Simulation summary

Calculations on an In atom (in CH5InN; bonded to N and C, and to 3 N of the surface) of the adsorbed product of the step N-InMe2* + NH3 → N-InMe(NH2)* + CH4 (earlier: InMe3 binds at N-H and loses Me as CH4) on β-Si3N4 (0001) with surface densities of 6.0 nm⁻² for NH2 and 6.0 nm⁻² for NH (coverage 0.67 × 10¹⁴ cm⁻²) with r2SCAN+rVV10 (remark: the product may have lower forms) yield a length of the In–N bond of 2.12 Å, a length of the In–C bond of 2.19 Å, a d_min(In_ads–N_surf) of 2.12 Å, a d_max(In–N) to the surface of 2.46 Å and a z coordinate relative to the highest non-hydrogen atom of the slab without adsorbate of 0.5 Å.